amorphous InGaZnO₄ quenched at 3 K/ps, Zn atom (bonded to 4 O; 2.78 Å from the defect) at an O vacancy holding two H (charge 0; as two H on metals; the missing O was bonded to 2 In, 1 Ga and 1 Zn; nearest metals Ga at 1.7 Å, Zn at 2.0 Å, In at 2.2 Å, In at 2.6 Å and Zn at 3.3 Å) by HSE06 on r2SCAN geometries (remark: such values missed their lab check; a learned potential made the glass) → quadrupole coupling C_Q of ⁶⁷Zn -16.9 MHz